Relaxed structures from a DFT study of Pb on Zr's site in HfZrO4 (P21)

They can include metastable forms and reference structures, such as a clean host or a free molecule. Learned potentials proposed many of the starting structures, and made any amorphous part.

A periodic cell (Hf16O64PbZr15, charge -2), relaxed in DD-RSH-CAM:
96
Lattice="-0.0046 0 10.5321 10.0993 0 5.2652 -0.0023 10.1551 5.266" pbc="T T T"
O 2.207 0.388 1.856
Pb 1.271 2.503 2.543
O 3.15 3.377 3.423
O 0.166 6.367 3.821
O 5.22 1.283 3.865
O 0.011 1.137 4.015
O 2.81 0.786 4.524
O 7.856 0.751 4.523
O 2.847 5.832 4.549
Hf 3.908 2.566 5.107
Hf 1.137 0.014 5.443
Hf 6.221 0.002 5.442
Hf 1.167 5.079 5.448
O 2.176 3.275 5.941
O 2.126 8.221 5.919
O 7.21 3.238 5.986
O 9.803 1.142 6.392
O 4.859 1.257 6.473
O 4.873 6.343 6.457
O 4.877 3.815 6.687
O 2.166 0.733 7.169
O 7.203 0.715 7.191
O 2.172 5.788 7.195
O 7.24 5.822 7.194
Zr 6.229 2.52 7.733
Zr 1.185 7.61 7.732
Zr 6.233 7.607 7.74
Zr 1.184 2.542 7.752
Zr 3.838 0.009 8.064
Zr 3.856 5.082 8.059
Zr 8.923 5.053 8.063
Zr 3.862 10.128 8.091
O 2.911 3.262 8.539
O 7.88 3.266 8.612
O 2.878 8.312 8.612
O 7.887 8.37 8.615
O 0.154 1.275 9.11
O 5.18 1.272 9.096
O 0.146 6.335 9.088
O 5.207 6.352 9.092
O 0.216 3.801 9.307
O 5.232 3.826 9.335
O 0.184 8.835 9.332
O 5.212 8.885 9.355
O 10.076 3.923 9.498
O 2.804 0.779 9.8
O 7.771 0.771 9.798
O 2.831 5.864 9.782
O 7.858 5.875 9.806
Hf 3.879 2.551 10.34
Hf 8.878 2.512 10.399
Hf 3.846 7.603 10.362
Hf 8.906 7.601 10.36
Hf 1.159 5.082 10.693
Hf 6.229 5.083 10.706
O 2.311 3.447 11.104
O 2.192 8.384 11.243
O 7.255 3.323 11.281
O 7.244 8.375 11.252
O 4.839 1.29 11.745
O 9.902 6.324 11.719
O 4.897 6.37 11.705
O 9.887 1.29 11.793
O 4.927 3.837 11.963
O 9.952 3.806 12.018
O 9.904 8.828 11.971
O 4.867 8.889 11.976
O 7.209 0.748 12.442
O 2.198 5.856 12.442
O 7.241 5.837 12.456
Zr 6.225 2.559 13.033
Zr 1.163 7.635 12.988
Zr 6.226 7.63 12.997
Zr 8.887 0.029 13.345
Zr 3.881 5.1 13.332
Zr 8.919 5.06 13.323
Zr 8.896 10.139 13.33
O 7.944 3.262 13.88
O 2.843 8.374 13.883
O 7.89 8.357 13.895
O 5.217 6.377 14.369
O 5.381 3.831 14.611
O 0.133 8.886 14.588
O 5.194 8.901 14.609
O 7.901 5.827 15.09
Hf 8.932 2.547 15.645
Hf 3.848 7.595 15.625
Hf 8.912 7.609 15.629
Hf 6.251 5.068 15.983
Hf 1.144 10.108 15.964
Hf 6.18 10.152 15.98
O 7.232 8.364 16.515
O 9.944 6.421 16.997
O 9.739 3.94 17.052
O 4.857 8.869 17.236
O 9.906 8.922 17.22

A periodic cell (Hf16O64PbZr15, charge +1, net moment 1 μB), relaxed in DD-RSH-CAM with forces of up to 0.10 eV/Å left:
96
Lattice="-0.0046 0 10.5321 10.0993 0 5.2652 -0.0023 10.1551 5.266" pbc="T T T"
O 2.205 0.654 1.841
Pb 1.22 2.498 2.464
O 2.899 3.286 3.369
O 5.22 1.267 3.819
O 0.16 6.346 3.819
O 0.161 1.277 3.853
O 0.125 3.841 4.124
O 2.836 0.756 4.545
O 7.914 0.757 4.538
O 2.835 5.842 4.529
Hf 3.873 2.526 5.107
Hf 1.176 5.073 5.431
O 2.209 3.296 5.999
O 7.253 3.284 5.986
O 2.178 8.359 5.97
O 4.89 1.246 6.428
O 4.873 6.34 6.444
O 9.854 1.238 6.483
O 4.886 3.793 6.699
O 7.211 0.717 7.185
O 2.192 5.822 7.177
O 7.245 5.824 7.166
O 2.221 0.752 7.253
Zr 6.244 2.526 7.729
Zr 1.185 2.554 7.741
Zr 1.19 7.601 7.743
Zr 6.234 7.606 7.725
Zr 3.866 5.075 8.041
Zr 8.915 5.066 8.054
Zr 3.872 10.134 8.071
O 2.872 3.258 8.645
O 7.901 3.273 8.618
O 2.852 8.351 8.621
O 7.886 8.375 8.618
O 0.206 1.252 9.136
O 5.16 1.28 9.089
O 5.207 6.35 9.083
O 0.163 6.352 9.099
O 0.173 3.812 9.332
O 5.248 3.837 9.332
O 5.208 8.884 9.337
O 0.163 8.899 9.361
O 2.78 0.777 9.819
O 7.883 0.766 9.813
O 2.848 5.824 9.797
O 7.885 5.836 9.79
Hf 3.862 7.591 10.35
Hf 8.909 2.547 10.381
Hf 3.941 2.634 10.381
Hf 8.893 7.574 10.351
Hf 1.18 5.079 10.696
Hf 6.243 5.091 10.7
Hf 1.182 10.141 10.717
Hf 6.252 10.135 10.672
O 2.241 3.329 11.236
O 7.257 8.363 11.249
O 7.249 3.31 11.26
O 2.224 8.39 11.262
O 4.846 1.274 11.692
O 9.941 1.275 11.739
O 4.881 6.348 11.719
O 9.926 6.344 11.719
O 4.907 8.868 11.949
O 4.895 3.823 11.954
O 9.932 3.81 11.98
O 9.906 8.869 11.981
O 7.235 0.754 12.438
O 2.198 5.84 12.429
O 7.251 5.831 12.435
Zr 6.237 2.54 13.008
Zr 1.19 7.609 13.007
Zr 6.251 7.596 13.002
Zr 3.928 10.107 13.243
Zr 3.859 5.096 13.323
Zr 8.919 5.079 13.329
Zr 8.873 10.149 13.356
O 7.903 3.283 13.891
O 2.857 8.378 13.883
O 7.899 8.36 13.898
O 5.208 6.354 14.358
O 5.215 3.813 14.601
O 0.13 8.864 14.61
O 5.205 8.901 14.602
O 7.888 5.833 15.07
Hf 8.914 2.543 15.623
Hf 3.85 7.605 15.622
Hf 8.915 7.605 15.64
Hf 6.229 5.064 15.962
Hf 1.022 10.08 16.017
Hf 6.221 10.144 15.969
O 7.255 8.386 16.519
O 9.93 6.349 16.984
O 9.925 3.81 17.208
O 4.876 8.885 17.229
O 9.943 8.887 17.244
Zr 8.905 10.148 18.588
